Computed values

* amorphous HfO2 between Ti3AlC(001) electrodes, Al atom (bonded to 8 Ti at 2.85 to 3.13 Å and 1 Hf at 3.30 Å; 1.7 Å from the defect's centre; in the electrode's outer plane) at an O vacancy (1.8 Å into the amorphous HfO2 from the electrode's outer plane) in a stack: PBEsol ΔSCF on r²SCAN geometries (remark: atoms' shifts narrowly missed their lab check; one small model of the interface; the stack's own moments are left out) Al 2p binding energy relative to the Fermi level, calibrated to one measured line 72.79 eV
* amorphous Al₂O₃ film with TiN(001) top and bottom electrodes, Al atom (bonded to 6 O at 1.84 to 2.18 Å; 4.1 Å into the amorphous Al2O3 from the electrode's outer plane) in a stack: r²SCAN ΔSCF (remark: atoms' shifts narrowly missed their lab check; one small model of the interface; the stack has a lower, rebuilt form; the oxide's binding energies are probably too high) Al 2p binding energy relative to the Fermi level, calibrated to one measured line 76.58 eV